Computed values

## cesium hexabromotungstate(IV) [Fm-3m]
r2SCAN+U+rVV10 and HSE06 results
wavenumber of the highest-lying longitudinal polar phonon: 225 cm-1

## CuAlP2S6 [R3]
r2SCAN and r2SCAN+rVV10 results
wavenumber of the highest-lying longitudinal polar phonon: 591 cm-1

## wurtzite AlP [P63mc]
r2SCAN meta-GGA results
wavenumber of the highest-lying longitudinal polar phonon: 498 cm-1
experiment: AlP (zincblende, F-43m): zone-centre LO phonon 62.1 meV

## CuSc5Te8 [F-43m]
r2SCAN and r2SCAN+rVV10 results
wavenumber of the highest-lying longitudinal polar phonon: 262 cm-1